Computed values

## ordered Zn0.75Cd0.25SnAs1.5Sb0.5 (P1, No. 1)
PBEsol+D3 results
remark: doubtful: it includes the strain energy of another functional's geometry
Cd2Sn2As3Sb–Zn2Sn2As3Sb mixing energy (C2 endmembers as reference): 3.859 meV per atom